Calculated properties

tetragonal Sc2TiN3 (I4/mmm)
functional: DFT (r2SCAN)
magnetic moment per atom: 0.00 μB per atom

monoclinic Ag2In2GeSe6 (Cc)
functional: r2SCAN+rVV10
magnetic moment per atom: 0.00 μB per atom

Sr7Cu8TiO16 (I4/mmm)
functional: r2SCAN+U
remark: the magnetic order is undecided
magnetic moment per atom: 0.03 μB per atom

Ca3PbS4 (Pmmm)
functional: optB86b-vdW
magnetic moment per atom: 0.00 μB per atom

cubic Co15Ga16 (Fm-3m)
functional: DFT (r2SCAN)
magnetic moment per atom: 0.02 μB per atom

monoclinic Y3NiPt (P2_1/m)
functional: DFT (r2SCAN)
magnetic moment per atom: 0.00 μB per atom

thortveitite-type magnesium pyroarsenate (C2/m)
functional: r2SCAN+rVV10
magnetic moment per atom: 0.00 μB per atom

thiospinel MnSc2S4
functional: DFT (r2SCAN)
magnetic moment per atom: 0.00 μB per atom

orthorhombic Ba2CdSb2 (Cmc2_1)
functional: r2SCAN+rVV10
magnetic moment per atom: 0.00 μB per atom

monoclinic ScV2O6 (Cm)
functional: r2SCAN+U
magnetic moment per atom: 0.00 μB per atom

orthorhombic Ho2Ni2Al (Immm)
functional: DFT (r2SCAN)
remark: 4f moments left out
magnetic moment per atom: 0.00 μB per atom

rhombohedral La7Y24SnO48 (R-3)
functional: hybrid DFT (HSE06)
remark: the magnetic order is undecided
magnetic moment per atom: 0.01 μB per atom

orthorhombic ScZr3C3O (Amm2)
functional: DFT (r2SCAN)
magnetic moment per atom: 0.00 μB per atom

NaTiO(AsO4) (P21/c)
functional: r2SCAN+rVV10
magnetic moment per atom: 0.00 μB per atom

tetragonal GaSn2Bi (I-42d)
functional: DFT-PBEsol
magnetic moment per atom: 0.00 μB per atom

La24In7SbO48 (Cm)
functional: r2SCANh
magnetic moment per atom: 0.00 μB per atom